Calculated properties

[r2SCAN meta-GGA] ordered Hf₀.₅Zr₀.₅As₀.₅P₀.₅(112̄0) slab [P3̄m1, trigonal], 3.7 Å thin film: density of states within about 0.2 eV of the Fermi level = 0.451 states/eV per atom
[optB86b-vdW] AgSeO₃ [P2₁/m, monoclinic], sheet, number of layers: 2: density of states within about 0.2 eV of the Fermi level = 0.658 states/eV per atom
[HSE06 hybrid DFT] Ti₄C(101̄1) slab [R3̄m, rhombohedral], 5.1 Å thin film: density of states within about 0.2 eV of the Fermi level = 0.573 states/eV per atom
[DFT-LDA] Nb3Cr [Fm-3m], (110) surface, 4.5 Å film: density of states within about 0.2 eV of the Fermi level = 1.566 states/eV per atom